According to r2SCAN on HSE06 geometries, the Hf-vacancy pair (Hf_Al–V_Al) in w-aluminium nitride (charge -1, spin 1/2, about C1 symmetry, nucleus: N with 4 Al at 1.89 to 1.90 Å, 2.89 Å from the atom with the most spin) has a CQ(¹⁴N) of -0.06 MHz and a N↑ − N↓ in the atom's Voronoi cell of 0.037 electrons.